* Ge8SiC7 (space group P3m1), at 1 GPa: GFN1-xTB (tight binding) DOS within ~0.4 eV of E_F 0.248 states/eV per atom